First-principles data

Q: What does r2SCAN give for EuCa2Sn4 (Immm)?
A: The cell volume per atom is 31 Å³/atom.